Calculated properties

gaseous SiH2(PH3), name: dihydrido(phosphine)silicon; G0W0@ωB97X-D3(BJ)//ωB97X-D3(BJ) (remark: not checked against measurements); binding energy of occupied level 6 (counted from the highest, with levels of like energy grouped): 22.4 eV